Simulation summary

Pb₂Si₃C₃Sn₂ (R3m) | r2SCAN+rVV10 | DOS within ~0.2 eV of EF: 0.211 states/eV per atom